r²SCAN gives ZnTa15Si6N24 in P-62m a magnetic moment per atom of 0.00 μB/atom.
RPBE predicts that monoclinic Al2In2Pd7Pt in Pm (remark: −0.97 eV on another face) has a ΔE_CO* (RPBE) of -1.25 eV.
a hydrogen-like model (on r2SCAN+rVV10's band mass) predicts that a beryllium-on-aluminum substitution in T2-Al2C2Mg in P-3m1 (remark: a hydrogen-like estimate) has a dopant acceptor level above the VBM of 0.02 eV and a deepest defect level measured from the nearest band edge of 0.02 eV.
r²SCAN gives PtIn in P63/mmc a modulus of elasticity in tension of 91 GPa.
RPBE gives the (01-12) surface plane of trigonal O9Ti4V2 in P-3c1 a DFT (RPBE) adsorption energy for H* of 0.28 eV.
r²SCAN predicts that BaLa3W3ReN12 in R3 has a formation energy of -1.00 eV per atom.
r²SCAN gives WPt3 in R-3m a formation energy of -0.14 eV per atom.
r²SCAN gives orthorhombic AlCo2Y in Pmma (remark: the magnetic order is undecided) a magnetic moment per atom of 0.81 μB/atom.
r²SCAN gives KPdNb7O19 in Pc an average volume per atom of 12.8 Å^3/atom.
HSE gives Sr5CuV3O13 in P63/m a calculated smallest direct gap of 3.77 eV and a calculated band gap with SOC of 3.70 eV.
r²SCAN predicts that triclinic Mg5O15Ta4 in P1 has a formation energy of -3.07 eV per atom.
r²SCAN gives the (001) surface of La6RuI10 in P-1 (remark: on (001), next to La) a dissociative adsorption barrier of gas-phase H2 (r2SCAN) of 0.44 eV.
HSE gives monoclinic gallium trichloride in P2_1/c a calculated smallest direct gap of 5.35 eV.
r2SCAN+U predicts that rhombohedral MoO6Sc3 in R-3 has a magnetic moment per atom of 0.00 μB/atom.
r²SCAN gives NbNi4In in P4/nmm a ρ of 8.55 g/cm3, a decomposition energy (negative if stable) of 142 meV per atom, a cohesive energy (E_coh) of 4.69 eV per atom and a density of states at the Fermi energy of 0.61 per eV per atom.
DFT-LDA predicts that the (103) surface plane of tetragonal AlRe5V3W in I4/mmm has an E_surf of 3.75 J/m².
r²SCAN gives the (11-1) surface of TlIn7Ga16N24 in Pm an E_surf of 1.73 J/m².
r²SCAN predicts that DyBO3 in R-3c has a formation energy of -3.36 eV per atom.
r²SCAN gives monoclinic lithium zirconate in C2/c a self-trapped electron level depth of 2.12 eV, a self-trapping energy of the electron polaron of 0.72 eV and a Zr-site electron polaron level below the conduction band edge of 2.12 eV.
r2SCAN+U predicts that orthorhombic O11Sr3Ti4 in Cccm has a ρ of 4.90 g/cm3 and a decomposition energy (negative if stable) of 15 meV per atom.
r²SCAN predicts that the (112) surface plane of orthorhombic LaO7SbSnSr in Imma has an E_surf of 1.45 J/m².
r2SCAN+U gives monoclinic Fe5KO12Si2 in C2 a formation energy of -2.12 eV per atom.
r²SCAN gives monoclinic FNbO7Ta2 in Cm a magnetic moment per atom of 0.00 μB/atom.
HSE06 with spin-orbit coupling where it matters, at 300 K gives Ca3CdO4 in Cmmm an n-type DOS effective mass md* at the HSE06 level of 0.36 m_0.
r2SCAN+rVV10 gives orthorhombic CsNb10P5S10 in Amm2 an average volume per atom of 22.6 Å^3/atom.
r2SCAN+rVV10 predicts that CdSn3Se7 in R-3 has an average volume per atom of 26.6 Å^3/atom.
r²SCAN gives orthorhombic Ca3Ge5La2 in Cmcm a ρ of 4.92 g/cm3, a decomposition energy (negative if stable) of 39 meV per atom, a cohesive energy (E_coh) of 4.16 eV per atom and a density of states at the Fermi energy of 0.38 per eV per atom.
r²SCAN gives rhombohedral ordered Hf0.5Zr0.5N in R-3m (without spin polarization) a formation energy of -1.92 eV per atom.
r2SCAN+rVV10 predicts that Cu3VTe4 in P3m1 has a ρ of 6.49 g/cm3, a decomposition energy (negative if stable) of 130 meV per atom, a cohesive energy (E_coh) of 3.56 eV per atom and a density of states at the Fermi energy of 0.77 per eV per atom.
r2SCAN+rVV10 predicts that AlSb2 in Cmc21 has a ρ of 4.72 g/cm3, a decomposition energy (negative if stable) of 81 meV per atom and a cohesive energy (E_coh) of 3.19 eV per atom.
r2SCAN+U gives AlVO4 in I-4 a ρ of 1.94 g/cm3 and a decomposition energy (negative if stable) of 40 meV per atom.
HSE predicts that orthorhombic lanthanum yttrium oxide has a calculated smallest direct gap of 6.34 eV.